compound	system	method	remark	E°_red (vs. SHE) [V]
aqueous [TiCl(OH)3(H2O)2]⁰/⁻ redox couple	-	ωB97M-V/SMD//B3LYP-D4 with 12 explicit outer waters	the method's mean absolute error on like measurements is 0.19 V	-0.27
aqueous [Mn(NH3)5(H2O)]³⁺/²⁺ couple	-	ωB97M-V/SMD//B3LYP-D4 with no outer waters and a literature proton hydration energy	this method missed its lab check; the method's mean absolute error on like measurements is 0.49 V	1.28
aqueous [Cu(C6H5O)(H2O)5]⁺/[Cu(C6H5O)(H2O)] couple (one e⁻ consumed, 4 H2O released)	ligand, in any protonation state: phenolate	r2SCAN-D4/SMD//B3LYP-D4 with no outer waters and a literature proton hydration energy	the same calculation in ωB97M-V/SMD missed its lab check; the method's mean absolute error on like measurements is 0.26 V	0.14
[TiOCl4(H2O)]²⁻(aq) + H⁺(aq) + e⁻ ⇌ [TiCl4(OH)(H2O)]²⁻(aq)	-	r2SCAN-D4/SMD//B3LYP-D4 with 12 explicit outer waters	the method's mean absolute error on like measurements is 0.30 V	-0.36
[VOCl2(H2O)3]/[VCl2(OH)2(H2O)2]⁻ couple in aqueous solution	-	r2SCAN-D4/SMD//B3LYP-D4 with no outer waters and a literature proton hydration energy	the same calculation in ωB97M-V/SMD missed its lab check; the method's mean absolute error on like measurements is 0.26 V	-0.38
aqueous [NiCl4(H2O)2]⁻ + e⁻ = [NiCl4(H2O)2]²⁻	-	r2SCAN-D4/SMD//B3LYP-D4 with no outer waters and a literature proton hydration energy	the same calculation in ωB97M-V/SMD missed its lab check; the method's mean absolute error on like measurements is 0.26 V; a species may have a lower form	1.05